When interstitial Au in MgAl2O4 spinel (Fd-3m) is calculated with DD-RSH-CAM (remark: a lower state may be missing; this method missed its lab check on levels), the E_ZPL (electron capture, initial charge +2) is 6.29 eV, the relaxation energy for electron capture in charge state +2 is 1.25 eV, the mean phonon energy ħω for electron capture at q = +2 is 80 meV, the classical nonradiative multiphonon (NMP) barrier for electron capture in charge state +2 is 5.08 eV, the peak emission energy E_em for electron capture at charge +2 (if radiative) is 5.04 eV and the emission FWHM at 300 K for electron capture in charge state +2 is 0.78 eV.